DFT results

bare Mo(110) surface, reaction MoCl5 → MoCl4* + Cl* at a full inhibitor layer of methanethiol (bound by MeSH → CH3S* + ½ H2; 7.8 per nm²), less one molecule per cell,, 1.54 nm² of surface per supercell by rev-vdW-DF2//r²SCAN+rVV10 (remark: not checked against measurements; from a constrained structure, not a true saddle; the adsorbed precursor is ionized, so this holds only at about one per cell; the inhibitors move aside, over an unknown barrier) -> E$_{a}$ from the adsorbed state 0.95 eV
β-Si3N4(0001) with 6.0 Cl and 6.0 NH per nm², etch step (*N)2(*NH)SiCl + HF(g) + NH3(g) → (*N)2(*NH)SiF + HCl(g) + NH3(g) (HF replacing Cl, with NH3 as the proton's relay), 1.50 nm² cell by HSE06-D3(BJ)//r²SCAN+rVV10 with a CCSD(T) cluster correction (remark: r2SCAN+rVV10 missed its lab check on barriers; a higher saddle may lie on the way; the saddle covers only a later part of the step) -> energy barrier from the adsorbed reactants to the transition state 0.95 eV, saddle-point energy relative to the separated-reactant asymptote 0.24 eV, largest forward energy span between any two states of the reaction profile, including desorption 0.95 eV